HSE06+D3(BJ) gives TiSn$_{3}$S$_{6}$Te$_{2}$ (P3m1, trigonal) (uniaxial strain ∥ [11$\bar{2}$0]: -4.5%) a density of electronic states g(E) within roughly 0.4 eV on either side of the Fermi level of 0.183 states/eV per atom, an elastic strain energy of 16.78 meV/atom and a σ (uniaxial, tension positive) of -5.434 GPa.